{"compound": "Zr2O9As2", "space_group": "C2/m", "system": "conduction-band electrons", "method": "r²SCAN + spin-orbit coupling", "Seebeck coefficient at 900 K (doping 1e+18 per cm³) [μV/K]": -852, "Seebeck coefficient at 900 K (doping 1e+19 per cm³) [μV/K]": -654, "Seebeck coefficient at 900 K (doping 1e+20 per cm³) [μV/K]": -456, "Seebeck coefficient at 900 K (doping 1e+21 per cm³) [μV/K]": -257}
{"compound": "Ge(SO4)2", "space_group": "C2/c", "system": "holes", "method": "HSE06 + spin-orbit coupling", "remark": "The holes are so heavy that they may hop rather than move in bands, which the calculation assumes", "Seebeck coefficient at 900 K (doping 1e+18 per cm³) [μV/K]": 906, "Seebeck coefficient at 900 K (doping 1e+19 per cm³) [μV/K]": 707, "Seebeck coefficient at 900 K (doping 1e+20 per cm³) [μV/K]": 509, "Seebeck coefficient at 900 K (doping 1e+21 per cm³) [μV/K]": 311}
{"compound": "Mg6SiO8", "space_group": "Fm-3m", "system": "valence-band holes", "method": "HSE06 + spin-orbit coupling", "Seebeck coefficient at 900 K (doping 1e+18 per cm³) [μV/K]": 886, "Seebeck coefficient at 900 K (doping 1e+19 per cm³) [μV/K]": 688, "Seebeck coefficient at 900 K (doping 1e+20 per cm³) [μV/K]": 490, "Seebeck coefficient at 900 K (doping 1e+21 per cm³) [μV/K]": 290}
{"compound": "aluminium phosphate", "space_group": "I-4", "system": "conduction-band electrons", "method": "HSE06 + spin-orbit coupling", "Seebeck coefficient at 900 K (doping 1e+18 per cm³) [μV/K]": -562, "Seebeck coefficient at 900 K (doping 1e+19 per cm³) [μV/K]": -365, "Seebeck coefficient at 900 K (doping 1e+20 per cm³) [μV/K]": -178}
{"compound": "BaMo4O16P2", "space_group": "I-42m", "system": "conduction-band electrons", "method": "HSE06 + spin-orbit coupling", "remark": "The electrons are so heavy that they may hop rather than move in bands, which the calculation assumes", "Seebeck coefficient at 900 K (doping 1e+18 per cm³) [μV/K]": -840, "Seebeck coefficient at 900 K (doping 1e+19 per cm³) [μV/K]": -642, "Seebeck coefficient at 900 K (doping 1e+20 per cm³) [μV/K]": -444, "Seebeck coefficient at 900 K (doping 1e+21 per cm³) [μV/K]": -243}
{"compound": "GaCa6N5", "space_group": "P63/mcm", "system": "conduction-band electrons", "method": "r²SCAN + spin-orbit coupling", "remark": "The undoped crystal's own electrons and holes change the coefficient by 10 μV/K or more up to 10¹⁸ per cm³ at 900 K, and the second set's often at heavier doping and lower temperature too. Those values hang on the gap, and on giving electrons and holes the same relaxation time. r2SCAN usually makes a gap too narrow. HSE06 gives these bands a gap of 1.63 eV", "Seebeck coefficient at 900 K (doping 1e+18 per cm³) [μV/K]": -509, "Seebeck coefficient at 900 K (doping 1e+19 per cm³) [μV/K]": -326, "Seebeck coefficient at 900 K (doping 1e+20 per cm³) [μV/K]": -150}
{"compound": "HfSc2Ag2S6", "space_group": "P-31m", "system": "conduction-band electrons", "method": "r²SCAN + spin-orbit coupling", "remark": "The undoped crystal's own electrons and holes change the coefficient by 10 μV/K or more up to 10¹⁸ per cm³ at 900 K, and the second set's often at heavier doping and lower temperature too. Those values hang on the gap, and on giving electrons and holes the same relaxation time. r2SCAN usually makes a gap too narrow. HSE06 gives these bands a gap of 1.82 eV", "Seebeck coefficient at 900 K (doping 1e+18 per cm³) [μV/K]": -671, "Seebeck coefficient at 900 K (doping 1e+19 per cm³) [μV/K]": -509, "Seebeck coefficient at 900 K (doping 1e+20 per cm³) [μV/K]": -314, "Seebeck coefficient at 900 K (doping 1e+21 per cm³) [μV/K]": -138}
{"compound": "chernovite (yttrium arsenate)", "system": "conduction-band electrons", "method": "HSE06 + spin-orbit coupling", "Seebeck coefficient at 900 K (doping 1e+18 per cm³) [μV/K]": -541, "Seebeck coefficient at 900 K (doping 1e+19 per cm³) [μV/K]": -344, "Seebeck coefficient at 900 K (doping 1e+20 per cm³) [μV/K]": -162}
{"compound": "Bi2Ca4O9", "space_group": "P-3c1", "system": "conduction-band electrons", "method": "HSE06 + spin-orbit coupling", "Seebeck coefficient at 900 K (doping 1e+18 per cm³) [μV/K]": -554, "Seebeck coefficient at 900 K (doping 1e+19 per cm³) [μV/K]": -356, "Seebeck coefficient at 900 K (doping 1e+20 per cm³) [μV/K]": -170, "Seebeck coefficient at 900 K (doping 1e+21 per cm³) [μV/K]": -35}
{"compound": "NdTeCl", "space_group": "P4/nmm", "system": "conduction-band electrons", "method": "HSE06", "Seebeck coefficient at 900 K (doping 1e+18 per cm³) [μV/K]": -500, "Seebeck coefficient at 900 K (doping 1e+19 per cm³) [μV/K]": -318, "Seebeck coefficient at 900 K (doping 1e+20 per cm³) [μV/K]": -140}
{"compound": "NaErPO4F", "space_group": "C2/m", "system": "conduction-band electrons", "method": "HSE06", "Seebeck coefficient at 900 K (doping 1e+18 per cm³) [μV/K]": -546, "Seebeck coefficient at 900 K (doping 1e+19 per cm³) [μV/K]": -350, "Seebeck coefficient at 900 K (doping 1e+20 per cm³) [μV/K]": -166}
{"compound": "H-lanthanum borate", "system": "conduction-band electrons", "method": "HSE06 + spin-orbit coupling", "Seebeck coefficient at 900 K (doping 1e+18 per cm³) [μV/K]": -743, "Seebeck coefficient at 900 K (doping 1e+19 per cm³) [μV/K]": -545, "Seebeck coefficient at 900 K (doping 1e+20 per cm³) [μV/K]": -347, "Seebeck coefficient at 900 K (doping 1e+21 per cm³) [μV/K]": -154}
{"compound": "SnCaSeS", "space_group": "Pmm2", "system": "valence-band holes", "method": "r²SCAN + spin-orbit coupling", "remark": "The undoped crystal's own electrons and holes change the coefficient by 10 μV/K or more up to 10¹⁸ per cm³ at 300 K, up to 10¹⁹ at 600 K and up to 10¹⁹ at 900 K, and the second set's often at heavier doping and lower temperature too. Those values hang on the gap, and on giving electrons and holes the same relaxation time. r2SCAN usually makes a gap too narrow. HSE06 gives these bands a gap of 0.13 eV", "Seebeck coefficient at 900 K (doping 1e+18 per cm³) [μV/K]": 47, "Seebeck coefficient at 900 K (doping 1e+19 per cm³) [μV/K]": 119, "Seebeck coefficient at 900 K (doping 1e+20 per cm³) [μV/K]": 126}
{"compound": "β-Hg3K2Ge2S8", "system": "conduction-band electrons", "method": "r²SCAN + spin-orbit coupling", "Seebeck coefficient at 900 K (doping 1e+18 per cm³) [μV/K]": -535, "Seebeck coefficient at 900 K (doping 1e+19 per cm³) [μV/K]": -339, "Seebeck coefficient at 900 K (doping 1e+20 per cm³) [μV/K]": -159, "Seebeck coefficient at 900 K (doping 1e+21 per cm³) [μV/K]": -51}
{"compound": "bismuth zinc titanate", "space_group": "Cm", "system": "valence-band holes", "method": "r²SCAN + spin-orbit coupling", "Seebeck coefficient at 900 K (doping 1e+18 per cm³) [μV/K]": 655, "Seebeck coefficient at 900 K (doping 1e+19 per cm³) [μV/K]": 458, "Seebeck coefficient at 900 K (doping 1e+20 per cm³) [μV/K]": 260, "Seebeck coefficient at 900 K (doping 1e+21 per cm³) [μV/K]": 81}
{"compound": "Zn2TeS", "space_group": "Cm", "system": "valence-band holes", "method": "HSE06 + spin-orbit coupling", "Seebeck coefficient at 900 K (doping 1e+18 per cm³) [μV/K]": 647, "Seebeck coefficient at 900 K (doping 1e+19 per cm³) [μV/K]": 449, "Seebeck coefficient at 900 K (doping 1e+20 per cm³) [μV/K]": 254, "Seebeck coefficient at 900 K (doping 1e+21 per cm³) [μV/K]": 71}